CaO6Ra2W (space group Fm-3m), temperature: 900, bands: hse06, carriers: electrons, doping: 19 | perturbation theory (r2SCAN+U) | ε_inf specified in the AMSET settings: 4.2
Ag2O3Pd (space group P63cm) | perturbation theory (r2SCAN) | ε_inf specified in the AMSET settings: 12.3
Cd2P3SbSn2 (space group C2) | perturbation theory (r2SCAN) | ε_inf specified in the AMSET settings: 12.5
half-Heusler TiCoAs (space group F-43m), temperature: 300, bands: hse06, carriers: holes, doping: 19 | perturbation theory (r2SCAN) | ε_inf specified in the AMSET settings: 17.7
AgCuTe4W (space group I222), temperature: 600, bands: hse06, carriers: holes, doping: 19 | perturbation theory (r2SCAN) | ε_inf specified in the AMSET settings: 8.8
AgCu7P16 (space group P1), temperature: 600, bands: hse06, carriers: holes, doping: 19 | perturbation theory (r2SCAN) | ε_inf specified in the AMSET settings: 14.3
BePo (space group P63mc), temperature: 300, bands: hse06, carriers: holes, doping: 19 | perturbation theory (r2SCAN) | ε_inf specified in the AMSET settings: 8.2
PtRb2Se2 (space group Immm), temperature: 600, bands: hse06, carriers: electrons, doping: 19 | perturbation theory (r2SCAN) | ε_inf specified in the AMSET settings: 5.4
Cs3Bi (space group Fm-3m), temperature: 300, bands: hse06, carriers: electrons, doping: 19 | perturbation theory (r2SCAN) | ε_inf specified in the AMSET settings: 7.1
NTe3Y3 (space group P21/c) | perturbation theory (r2SCAN) | ε_inf specified in the AMSET settings: 8.3
As2Cd3HgP3Sb3 (space group P1) | perturbation theory (r2SCAN) | ε_inf specified in the AMSET settings: 14.7
HgS (space group C2/c), temperature: 900, bands: hse06, carriers: electrons, doping: 19 | perturbation theory (r2SCAN) | ε_inf specified in the AMSET settings: 7.2
tetragonal GeO2 | perturbation theory (r2SCAN) | ε_inf specified in the AMSET settings: 4.0
GaInTe4Tl2 (space group P4/nbm), temperature: 600, bands: hse06, carriers: electrons, doping: 19 | perturbation theory (r2SCAN) | ε_inf specified in the AMSET settings: 11.5
Hg2As3P (space group P212121), temperature: 600, bands: hse06, carriers: holes, doping: 19 | perturbation theory (r2SCAN) | ε_inf specified in the AMSET settings: 14.8
LiGa6Si (space group Cmc21) | perturbation theory (r2SCAN) | ε_inf specified in the AMSET settings: 18.4
In6S7 (space group P21/m) | perturbation theory (r2SCAN) | ε_inf specified in the AMSET settings: 8.8
GaGe2SbTe6 (space group P1) | perturbation theory (r2SCAN) | ε_inf specified in the AMSET settings: 13.4
LiO4PbTl (space group Imma) | perturbation theory (r2SCAN) | ε_inf specified in the AMSET settings: 4.4
Ag2MgSiTe4 (space group I-42m), temperature: 600, bands: hse06, carriers: holes, doping: 19 | perturbation theory (r2SCAN) | ε_inf specified in the AMSET settings: 8.0
As2Te3 (space group Pnn2), temperature: 300, bands: hse06, carriers: holes, doping: 19 | perturbation theory (r2SCAN) | ε_inf specified in the AMSET settings: 15.6
spinel ZnGa2O4 (space group Fd-3m), temperature: 300, bands: hse06, carriers: electrons, doping: 19 | perturbation theory (r2SCAN) | ε_inf specified in the AMSET settings: 3.8
CdZnTe2 (space group R3m), temperature: 600, bands: hse06, carriers: holes, doping: 19 | perturbation theory (r2SCAN) | ε_inf specified in the AMSET settings: 7.8
Hg3S4Zn (space group I-42m), temperature: 600, bands: hse06, carriers: holes, doping: 19 | perturbation theory (r2SCAN) | ε_inf specified in the AMSET settings: 8.8